Computed values

Compound  Theory  Remark  Energy barrier for passing through the monolayer from the landing site [eV]
single manganese atom on free-standing graphene with a C monovacancy under a 4% biaxial tensile strain  r2SCAN+rVV10  not checked against measurements; leaving the opening costs more  1.39
one Na atom on free-standing monolayer h-BN with a four-atom hole (one B and its three neighbours)  RPBE on r2SCAN+rVV10 geometries  not checked against measurements  0.66
Na adatom on free-standing 1L 1H-WSe2 with a WSe6 nanopore (one W and all six Se bonded to it absent)  RPBE on r2SCAN+rVV10 geometries  not checked against measurements; the empty opening is metastable; leaving the opening costs more  0.27
Sb adatom on a free-standing 1H-WS2 monolayer with two neighbouring V_S2 column vacancies, top and bottom S missing in each  r2SCAN+rVV10  not checked against measurements  3.75